Calculations on the (001) face of Ba3NiScSiO4 (P4/nmm) (no spin) with r2SCAN+rVV10 yield a surface energy γ of 0.61 J/m².

Calculations on the (100) face of Hg6Ga2Se9 (P-4n2) with DFT (r2SCAN) yield a surface energy γ of 0.21 J/m².

With DFT (r2SCAN), we obtain for the (201) face of Zr2NbGe2 (P4/mbm) a surface energy γ of 1.97 J/m².

Calculations on the (-121) surface of Hg6Cd11SnSe6S12 (P1) with r2SCAN+rVV10 yield a surface energy γ of 0.39 J/m².

Calculations on the (01-15) face of ScV2C2 (R-3m) with DFT (r2SCAN) yield a surface energy γ of 1.90 J/m².

With DFT-PBEsol, we obtain for the (101) face of Sc6Ta5Re3N16 (Amm2) a surface energy γ of 2.46 J/m².

With DFT (r2SCAN), we obtain for the (011) face of NaTcO3 (P2_1/m) a surface energy γ of 0.77 J/m².

Calculations on the (331) face of CsTlF3 (Fm-3m) with r2SCAN+rVV10 yield a surface energy γ of 0.32 J/m².

Calculations on the (0001) face of YInS2 (P6_3/mmc) with r2SCAN+rVV10 (remark: may be polar) yield a surface energy γ of 0.75 J/m².

Calculations on the (121) surface of FeO (P-1) with r2SCAN+U+rVV10 yield a surface energy γ of 1.01 J/m².

With DFT (r2SCAN), we obtain for the (102) face of Cu2Ge2WSe4S4 (P-42m) (remark: may be polar) a surface energy γ of 0.39 J/m².

Calculations on the (0001) surface of KNbTe2 (P-6m2) with r2SCAN+rVV10 (remark: may be polar) yield a surface energy γ of 0.88 J/m².

Calculations on the (11-20) face of Co2Al2Ge (P-3m1) (no spin) with DFT (r2SCAN) yield a surface energy γ of 1.80 J/m².

With DFT (r2SCAN), we obtain for the (10-17) face of RbYTeSe (R3m) a surface energy γ of 0.36 J/m².

With DFT (r2SCAN), we obtain for the (10-12) face of Na3Ti8N12 (P-3m1) a surface energy γ of 1.14 J/m².

Calculations on the (010) face of Mg8Cd3InTe12 (P1) with DFT (r2SCAN) yield a surface energy γ of 0.30 J/m².